When SnGe3O4 in P1 is calculated with HSE06 hybrid DFT (remark: doubtful: it includes the strain energy of another functional's geometry), the energy of mixing from GeO and SnO in the Pca21 structure is -8.082 meV/atom.

When SnGeO2 in Pc is calculated with rev-vdW-DF2, the energy of mixing from GeO and SnO in the Pca21 structure is -10.46 meV/atom.